WNiRhPt [I-4m2]; r2SCAN; average Bader volume of W: 13.1 Å³; average Bader volume of Ni: 10.6 Å³; average Bader volume of Rh: 14.4 Å³; average Bader volume of Pt: 16.7 Å³